First-principles data

With r²SCAN, we obtain for Au12C25V36 (C2/m, No. 12) an enthalpy of formation of -0.53 eV per atom.

With r²SCAN+rVV10, we obtain for CsSn2Br5 (I4/mcm) an enthalpy of formation of -1.18 eV per atom.